a single Pd adatom on Nb(110) | r²SCAN+rVV10 | nearest-neighbor Nb distance at the saddle point of the minimum-barrier hop 2.53 angstrom | adatom z coordinate at the saddle point of the easiest hop, with the clean surface's topmost atom at z = 0 1.97 angstrom | net atomic charge from Bader analysis at the saddle of the easiest hop -0.76 e | magnitude of the adatom's Hirshfeld spin moment at the transition state of the lowest-barrier hop 0.00 Bohr magnetons